First-principles data

Formula & Symmetry & Functional & Remark & E_f [eV/atom] \\
\hline
K2MgCdSb2 & P-4m2 & vdW-DF-C09 & - & -0.56 \\
La6As2PSb3 & C2/m & MS2 & doubtful: it includes the strain energy of another functional's geometry & -1.46 \\